ScRu6P4 (space group P-6m2)
functional: r²SCAN
% change in a per 1% change in cell volume: 0.31
percent change in lattice parameter c per 1% change in volume: 0.38

Al2SbAs (space group I-42d)
functional: r²SCAN+rVV10
% change in a per 1% change in cell volume: 0.34
percent change in lattice parameter c per 1% change in volume: 0.33

MgCdSi2P4 (space group I-4)
functional: r²SCAN
% change in a per 1% change in cell volume: 0.29
percent change in lattice parameter c per 1% change in volume: 0.43

calcium peroxide (space group I4/mmm)
functional: r²SCAN
% change in a per 1% change in cell volume: 0.13
percent change in lattice parameter c per 1% change in volume: 0.75

Cu7Ag (space group I4/mmm)
functional: r²SCAN
% change in a per 1% change in cell volume: 0.33
percent change in lattice parameter c per 1% change in volume: 0.34

Ag6VF12 (space group R-3)
functional: r²SCAN
% change in a per 1% change in cell volume: 0.28
percent change in lattice parameter c per 1% change in volume: 0.44

spinel Cu2GeO4 (space group I41/amd)
functional: r²SCAN
% change in a per 1% change in cell volume: -0.02
percent change in lattice parameter c per 1% change in volume: 1.04

BaSr2RhO5 (space group Immm)
functional: r²SCAN
% change in a per 1% change in cell volume: 0.28
per cent change in b-axis length for a unit-cell volume change of 1 per cent: 0.40
percent change in lattice parameter c per 1% change in volume: 0.32

orthorhombic tin selenide (space group Pnma)
functional: r²SCAN+rVV10
% change in a per 1% change in cell volume: 0.33
per cent change in b-axis length for a unit-cell volume change of 1 per cent: 0.08
percent change in lattice parameter c per 1% change in volume: 0.60

YPd (space group Cmcm)
functional: r²SCAN
% change in a per 1% change in cell volume: 0.51
per cent change in b-axis length for a unit-cell volume change of 1 per cent: 0.29
percent change in lattice parameter c per 1% change in volume: 0.20

MnPdGe (space group P-62m)
functional: r²SCAN
% change in a per 1% change in cell volume: 0.18
percent change in lattice parameter c per 1% change in volume: 0.65

S-phase MgCuAl2
functional: r²SCAN
% change in a per 1% change in cell volume: 0.35
per cent change in b-axis length for a unit-cell volume change of 1 per cent: 0.35
percent change in lattice parameter c per 1% change in volume: 0.30

aragonite-type europium(II) carbonate
functional: r²SCAN
% change in a per 1% change in cell volume: 0.61
per cent change in b-axis length for a unit-cell volume change of 1 per cent: 0.19
percent change in lattice parameter c per 1% change in volume: 0.20

calcium oxalate (space group Pmna)
functional: r²SCAN
% change in a per 1% change in cell volume: 0.41
per cent change in b-axis length for a unit-cell volume change of 1 per cent: 0.35
percent change in lattice parameter c per 1% change in volume: 0.24

alpha-yttrium disilicate (space group P-1)
functional: r²SCAN
% change in a per 1% change in cell volume: 0.29
per cent change in b-axis length for a unit-cell volume change of 1 per cent: 0.33
percent change in lattice parameter c per 1% change in volume: 0.38

V4AlC3 MAX phase (space group P63/mmc)
functional: r²SCAN
% change in a per 1% change in cell volume: 0.31
percent change in lattice parameter c per 1% change in volume: 0.37

Mg3MoO6 (space group R3)
functional: r²SCAN
% change in a per 1% change in cell volume: 0.30
percent change in lattice parameter c per 1% change in volume: 0.39

β-lutetium pyrosilicate
functional: r²SCAN
% change in a per 1% change in cell volume: 0.22
per cent change in b-axis length for a unit-cell volume change of 1 per cent: 0.46
percent change in lattice parameter c per 1% change in volume: 0.35

NbNiB2 (space group Pnma)
functional: r²SCAN
% change in a per 1% change in cell volume: 0.35
per cent change in b-axis length for a unit-cell volume change of 1 per cent: 0.31
percent change in lattice parameter c per 1% change in volume: 0.33

Ta2Mo2C3 (space group C2/m)
functional: r²SCAN
% change in a per 1% change in cell volume: 0.37
per cent change in b-axis length for a unit-cell volume change of 1 per cent: 0.30
percent change in lattice parameter c per 1% change in volume: 0.41

Pt3Cd (space group Cmmm)
functional: r²SCAN
% change in a per 1% change in cell volume: 0.37
per cent change in b-axis length for a unit-cell volume change of 1 per cent: 0.29
percent change in lattice parameter c per 1% change in volume: 0.34

calcium carbonate-IIIb (space group P-1)
functional: r²SCAN
% change in a per 1% change in cell volume: 0.31
per cent change in b-axis length for a unit-cell volume change of 1 per cent: 0.15
percent change in lattice parameter c per 1% change in volume: 0.27

monoclinic CoGe (space group C2/m)
functional: r²SCAN
% change in a per 1% change in cell volume: 0.47
per cent change in b-axis length for a unit-cell volume change of 1 per cent: 0.23
percent change in lattice parameter c per 1% change in volume: 0.26

Ba2ZnMoN4 (space group Pmmn)
functional: r²SCAN
% change in a per 1% change in cell volume: 0.30
per cent change in b-axis length for a unit-cell volume change of 1 per cent: 0.43
percent change in lattice parameter c per 1% change in volume: 0.28

NbNiB (space group Cmcm)
functional: r²SCAN
% change in a per 1% change in cell volume: 0.34
per cent change in b-axis length for a unit-cell volume change of 1 per cent: 0.34
percent change in lattice parameter c per 1% change in volume: 0.32

Cr3SnN (space group P-4m2)
functional: r²SCAN
% change in a per 1% change in cell volume: 0.36
percent change in lattice parameter c per 1% change in volume: 0.28

Ca2VO4 (space group I-42d)
functional: r²SCAN+U
% change in a per 1% change in cell volume: 0.36
percent change in lattice parameter c per 1% change in volume: 0.28

Zr2SbP (space group P63/mmc)
functional: r²SCAN
% change in a per 1% change in cell volume: 0.37
percent change in lattice parameter c per 1% change in volume: 0.26

YMg2Ni9 (space group R-3m)
functional: r²SCAN
% change in a per 1% change in cell volume: 0.34
percent change in lattice parameter c per 1% change in volume: 0.31

BaAg2S2 (space group P-3m1)
functional: r²SCAN
% change in a per 1% change in cell volume: 0.35
percent change in lattice parameter c per 1% change in volume: 0.30

RbLiCl2 (space group Cmcm)
functional: r²SCAN+rVV10
% change in a per 1% change in cell volume: 0.32
per cent change in b-axis length for a unit-cell volume change of 1 per cent: 0.24
percent change in lattice parameter c per 1% change in volume: 0.44

YCo4B (space group P6/mmm)
functional: r²SCAN
% change in a per 1% change in cell volume: 0.37
percent change in lattice parameter c per 1% change in volume: 0.26